diamond cubic silicon, point defect Fe_Si, charge 0, spin 2, about Cs symmetry, nucleus: Si with 4 Si at 2.33 to 2.36 Å, 3.9 Å from the atom with the most spin, mean of 2 alike | HSE06 (remark: the isotropic part lacks core polarization) | isotropic hyperfine interaction with the ²⁹Si nucleus -4.10 MHz | axial component b of the ²⁹Si hyperfine tensor (A∥ = a + 2b) -0.96 MHz